DFT results

compound & symmetry & functional & computed bandgap [eV] \\
\hline
Zr$_{2}$AuAl$_{3}$ intermetallic & R$\bar{3}$m & HSE06 & 0.0 \\
Au$_{2}$In$_{2}$TeSe$_{3}$ & C2 & r²SCAN & 1.0 \\